We ran DFT (PBEsol) on monoclinic O8 Sb2 Sn1 Sr1 (space group C2/m, monoclinic) and found that its enthalpy of formation is -1.63 eV atom⁻¹. We ran DFT-LDA on Mo2IrNi (space group P4/mmm) and found that its enthalpy of formation is -0.17 eV atom⁻¹. When monoclinic In1 O4 W1 (space group C2/m, monoclinic) is calculated with r2SCAN meta-GGA, the enthalpy of formation is -2.05 eV atom⁻¹. When tetragonal K1 Li1 Mo1 O4 (space group I-4, tetragonal) is calculated with DFT-LDA, the enthalpy of formation is -2.36 eV atom⁻¹.